DFT results

Crystal & Case & Method & Remark & Result \\
\hline
CoCp(CO)2 adsorbed on Co/Si-terminated CoSi(100) precovered with 6.4 Cl per nm² & surface cell area 1.56 nm² & RPBE//rev-vdW-DF2 & the same calculation in rev-vdW-DF2 missed its lab check on clean surfaces; the surface itself rearranges; the layer rearranges into a higher form than its reference, and a lower one may exist & adsorption energy (negative if bound) 0.94 eV; change in adsorption energy from the clean surface (positive if weaker) 1.73 eV \\
B diffusion along a Σ9 symmetric tilt grain boundary in bcc W with (221) boundary plane and [1-10] tilt axis & - & RPBE & the same calculation in r2SCAN missed its lab check & energy of the substitutional B above the most stable state of B there 0.00 eV; energy of the interstitial B above the most stable state of B there 0.13 eV \\
α-cristobalite SiO2(101) with 4.9 single silanols per nm² & band of the antisymmetric C-H stretch of CH3 bonded to N (the lower in wavenumber of 2 such; 3 modes per cell) at the reacting site after the step Zn-O-H* + Hf(NMe2)4 → Zn-O-Hf(NMe2)3* + HNMe2 (earlier: ZnMe2 binds at O-H and loses Me as CH4, then H2O replaces the grafted group's Me with OH, releasing CH4), 1.6 nm² cell & rev-vdW-DF2 & the product may have lower forms & mean length of the stretching bonds 1.110 Å \\
clean (100)-oriented TiN surface & Cl atom (bonded to Ti of the surface) of the adsorbed product of the step AlCl3 → AlCl2* + Cl*, surface coverage 0.86 nm⁻² & r²SCAN+rVV10 & the product may have lower forms & bond length Cl-Ti (to the surface) 2.32 Å; height above the adsorbate-free surface's top heavy atom 2.4 Å \\
cubic Sc$_2$O$_3$ & interstitial gold (Au$_\text{i}$) diffusion, path: the lowest for long-range travel, charge +1 & HSE & not checked against measurements & migration barrier 1.18 eV \\
chlorine-passivated Si$_{0.5}$Ge$_{0.5}$(100)-2×1 surface (one Cl on each dimer atom) & Ru atom (bonded to 4 O) of intact adsorbed RuO4, surface coverage 0.82 nm⁻² & PBEsol ΔSCF on r²SCAN+rVV10 geometries & not checked against measurements; one random arrangement of the alloy; at best metastable, as a reacted form is lower; a bond of the surface opens; less sure, as electrons probably drifted into a level that the hole pulls down; less sure for a transition metal in a compound & core-level Ru 3d5/2 binding-energy shift (relative to Ru bonded to 4 O in gaseous RuO4) -5.75 eV \\
Al$_{0.25}$Ga$_{0.75}$N coherently grown on (0001)-oriented GaN & N atom (bonded to 1 Al at 1.90 Å and 3 Ga at 1.94 to 1.98 Å; 3.2 Å from the defect's centre; 6.0 Å into the Al0.25Ga0.75N from the interface at the Ga face (0001) of GaN) at an N vacancy (charge +1; 6.1 Å into the Al0.25Ga0.75N from the interface at the Ga face (0001) of GaN) in a stack & HSE & one small model of the interface; the alloy is an ordered stand-in & intrinsic-atomic-orbital (IAO) charge of N (ground state) -0.90 e \\
amorphous Ga-Zn oxide (Ga:Zn = 1:1) & Zn atom (bonded to 4 O; 3.12 Å from the defect) at interstitial H (charge -1; as a hydroxyl; nearest metals Ga at 2.4 Å, Zn at 2.5 Å, Zn at 2.5 Å, Ga at 2.8 Å and Ga at 3.0 Å) & HSE06 on r²SCAN geometries & such values missed their lab check; a learned potential made the glass; metals trap two of the electrons & quadrupole coupling C_Q of ⁶⁷Zn 26.9 MHz \\
clean Rh(111) surface & surface Rh atom (bonded to 9 Rh, and to Ru of the adsorbate; level with the adsorbate-free surface's top heavy atom; one of 3 alike) beside reacted RuCp2 (split into C5H5Ru (on Rh) and C5H5 (on Rh)), surface coverage 1.01 nm⁻² & RPBE ΔSCF on r²SCAN+rVV10 geometries & its lab check passed, but had no case like this; other products may be lower & core-level Rh 3d5/2 binding energy (from the Fermi level, calibrated to one measured line) 307.04 eV; core-level Rh 3d5/2 binding-energy shift (relative to the substrate's own line) -0.18 eV \\
substitutional V on the Zr site in amorphous ZrB$_2$ & arithmetic mean over sites & RPBE on r²SCAN geometries & not checked against measurements; a learned potential made the glass & substitution energy (against bulk V and bulk Zr) 0.79 eV \\
La-doped HfO$_2$/SiO$_2$/Si(001) & O atom (bonded to 2 Si at 1.66 to 1.67 Å and 1 La at 2.71 Å; 2.5 Å from the defect's centre; at the SiO2/HfO2 interface nearest the channel's upper face) at an O vacancy with added F (charge +1; at the SiO2/HfO2 interface nearest the channel's upper face) in a stack & r²SCAN ΔSCF on HSE06 geometries & atoms' shifts narrowly missed their lab check; one small model of the interface & core-level O 1s binding-energy shift (relative to the mean line inside the amorphous SiO2 on the channel's upper face without the defect) 0.92 eV \\
monolayer Ge$_2$STe in the SnS structure, Ge and S on top, Ge and Te at the bottom & uniform polarization reversal, lattice kept fixed, s = all-atom arc length along the path & r²SCAN+rVV10 & not checked against measurements & polar displacement of the metals along the armchair axis at s = 2.74 Å 0.18 Å; polar displacement of the metals along the armchair axis at s = 3.1 Å 0.25 Å; polar displacement of the metals along the armchair axis at s = 3.49 Å 0.52 Å; polar displacement of the metals along the armchair axis at s = 3.84 Å 0.36 Å; polar displacement of the metals along the armchair axis at s = 4.32 Å -0.06 Å; polar displacement of the metals along the armchair axis at s = 4.72 Å -0.37 Å \\